Calculated properties

According to HSE06, Pd substituting for Co in V3Co (space group Pm-3n) (1 in 8) (remark: doubtful: the average over energy may be far from the value at the Fermi level itself, and can even change the other way) has a mean density of states in a window of roughly ±0.4 eV centred on EF of 0.620 states/eV per atom.

According to vdW-DF2, Li2HgHF6 (space group C2/m) has a mean density of states in a window of roughly ±0.4 eV centred on EF of 0.229 states/eV per atom.

According to r2SCAN, La substituting for Ti (site 2 of 2) in TiAl3 (space group I4/mmm) (25% La) has a mean density of states in a window of roughly ±0.4 eV centred on EF of 0.406 states/eV per atom.

At the HSE06 level, ScCo2Ga3 (space group Cmcm) shows a mean density of states in a window of roughly ±0.4 eV centred on EF of 0.349 states/eV per atom.

According to r2SCAN, YAlSi (space group P31m) has a mean density of states in a window of roughly ±0.4 eV centred on EF of 0.378 states/eV per atom.

According to MS0, ScMo2Al2In2 (space group Imm2) has a mean density of states in a window of roughly ±0.4 eV centred on EF of 0.489 states/eV per atom and a ΔH_mix relative to ScMo2Al4 (I4/mmm) and ScMo2In4 (I4/mmm) of 26.21 meV atom⁻¹.

At the r2SCAN+SOC level, a neutral vacancy on the Ta sublattice (V_Ta) in Zr5TaSb2 (space group C2/c) (periodic cell with 32 atoms) shows a mean density of states in a window of roughly ±0.4 eV centred on EF of 0.887 states/eV per atom.

At the r2SCAN+SOC level, a Ga-for-Zn substitution (Ga_Zn) (6-fold site) in TaZn2 (space group P63/mmc) (4.17% Ga doping) (remark: doubtful: the average over energy may be far from the value at the Fermi level itself, and can even change the other way) shows a mean density of states in a window of roughly ±0.4 eV centred on EF of 0.462 states/eV per atom.